| Compound | Space group | System | Theory | E_ad (intact H2S, r2SCAN) [eV] |
|---|---|---|---|---|
| Pd5HgAs(001) surface | P4/mmm | - | r2SCAN | -0.68 |
| Pd2Au5Zn(112) surface | P4mm | - | r2SCAN | -0.76 |
| YPd8(301) surface | I4/mmm | - | r2SCAN | -0.79 |
| FeNi4Zn3(001) surface | P4/mmm | - | r2SCAN | -0.77 |
| NiPt3Si4 | P21/m | (012) surface | r2SCAN | -0.49 |
| MnPd4(121) surface | I4/m | - | r2SCAN | -0.78 |
| CaCoPt2Si2 | Cmmm | (221) surface | r2SCAN | -0.80 |
| Fe3Pt13(010) surface | Amm2 | - | r2SCAN | -0.58 |